Simulation summary

- dissociation of adsorbed NiCl$_{2}$ into adsorbed NiCl and Cl on Al/Ni-terminated NiAl(110) with 12.8 preadsorbed H atoms per nm², A = 0.94 nm²: rev-vdW-DF2 (remark: the barrier may be too high, as the path starts above the reactants' lowest state; the saddle has no imaginary mode on a rigid slab; the layer rearranges into a higher form than its reference, and a lower one may exist) r(Ni···Cl) of the scissile bond in the transition structure 3.13 Å, Bader charge on the adsorbate in the transition state (net) -1.48 e, ΔE$_{ZPE}$‡ for the forward reaction -0.01 eV